| crystal | space group | system | method | remark | result |
|---|---|---|---|---|---|
| orthorhombic In2GaS3 | Immm | -1.5% biaxial strain in the (001) plane | GGA-PBEsol | - | density of states within about 0.2 eV of the Fermi level 0.343 states/eV per atom |
| rhombohedral Sn2PbSi | R3m | +1% uniaxial strain along [0001] | GGA-PBEsol | - | density of states within about 0.2 eV of the Fermi level 0.129 states/eV per atom; energy relative to the unstrained cell 0.702 meV/atom; uniaxial stress, positive in tension 0.717 GPa |
| Cu4SbAs | P4mm | - | r²SCAN | - | density of states within about 0.2 eV of the Fermi level 0.324 states/eV per atom |
| CdGeP2 | R3m | -1.5% biaxial strain in the (0001) plane | GGA-PBEsol | - | density of states within about 0.2 eV of the Fermi level 0.273 states/eV per atom; energy relative to the unstrained cell 3.877 meV/atom; mean in-plane stress, positive in tension -1.788 GPa |
| cubic Nb | Fm-3m | - | PW91 | - | density of states within about 0.2 eV of the Fermi level 1.546 states/eV per atom; mean Fermi velocity 4.896 10⁵ m/s |
| tetragonal TaWC2 | P4/mmm | - | r²SCAN | - | density of states within about 0.2 eV of the Fermi level 0.385 states/eV per atom; mean Fermi velocity 8.688 10⁵ m/s; shear modulus (Hill average) 215.0 GPa; Young's modulus (Hill average) 538.0 GPa; elastic constant C11 631.1 GPa; elastic constant C12 274.5 GPa |
| PrTiO2S | P4/mmm | - | GGA-PBE | not the ground state | density of states within about 0.2 eV of the Fermi level 1.549 states/eV per atom; spin polarisation near the Fermi level 82.09 %; largest spin moment on one atom 2.189 μB |
| cubic TaCo2 | Fd-3m | - | GGA-PBE | - | density of states within about 0.2 eV of the Fermi level 1.473 states/eV per atom; spin polarisation near the Fermi level -9.40 %; largest spin moment on one atom 0.178 μB |